Calculated properties

We ran r2SCAN with semicore states on a Zn atom (bonded to 4 O at 1.94 to 2.05 Å) in amorphous InGaZnO4 (cooled at 3 K/ps) (defect-free, quenched sample 8) (remark: such values missed their lab check; a learned potential made the glass) and found that its ⁶⁷Zn NQCC (C_Q) is 19.9 MHz.